Task: estimate the LDA result for Zr$_3$Sb$_2$O$_3$ in Cmcm, No. 63 (remark: doubtful: it includes the strain energy of another functional's geometry).
Answer: E$_f$ -1.92 eV per atom

Q: What does LDA give for Pd2AlGaTe8 in P-1 (remark: doubtful: it includes the strain energy of another functional's geometry)?
A: The E$_f$ is -0.31 eV per atom.